Calculated properties

When MgZnO2 (P3m1) (+2% uniaxial strain along [0001]) is calculated with rigid-ion Morse (force field), the volume is 12 Å³/atom.
When PbSiGe2 (P3m1) (+1.5% biaxial strain in the (0001) plane, other dimensions held) is calculated with DFT (LDA) (remark: doubtful: it includes the strain energy of another functional's geometry), the energy relative to the unstrained cell is 21.32 meV/atom.
We ran PBE+U on Rb$_{4}$Cu$_{3}$FeF$_{12}$ (#38) and found that its volume is 15 Å³/atom.
When ordered ZnS$_{0.75}$Te$_{0.25}$ (#8) (under 4 GPa pressure) is calculated with Stillinger-Weber (force field), the volume is 21 Å³/atom.
When rubidium fluorosulfite (RbSO₂F) (P2₁/m) is calculated with HSE06@PBE, the calculated smallest direct gap is 5.734 eV.
When HgNiO$_{2}$ (#166) is calculated with DFT-PBEsol, the density is 9.859 g/cm³, the mean distance to the nearest neighbour is 2.137 Å, the lattice constant a is 2.853 Å, the lattice constant c is 20.88 Å and the mean distance from the Hg site to its 6 nearest neighbours is 2.853 Å.
When CsCl-type RuSi (#221) is calculated with DFT-r2SCAN, the bulk modulus is 283 GPa.
When TaNb3N4 (Pmm2) is calculated with DFT-PBE (remark: doubtful), the hole mass (harmonic mean over directions) is 0.858 m_e.
When a two-dimensional crystal of ZrSe$_{2}$ is calculated with PW91, the electron affinity is 5.2 eV.
When Ag$_{2}$NiAlF$_{7}$ (#74) is calculated with DFT-r2SCAN, the net moment is 0.0 μB/atom. As measured, Ag2NiAlF7 (Imma) has a saturation moment per atom of 0.00755 μB (spontaneous moment, extrapolated to 0 K, magnetisation).
We ran GFN1-xTB (tight binding) on SiGe (P3m1) and found that its calculated band gap is 0.4 eV. Experiment gives Si0.5Ge0.5 (alloy, amorphous) an optical gap of 1.43 eV (film, hydrogenated a-Si,Ge:H, about 50 at.% Ge, magnetron sputtered, Tauc plot).
When La$_{2}$ScTiO$_{6}$ (#123) (under 4 GPa pressure) is calculated with DFT-PBE, the density of states within about 0.2 eV of the Fermi level is 0.412 states/eV per atom and the spin polarisation near the Fermi level is 16.80 %.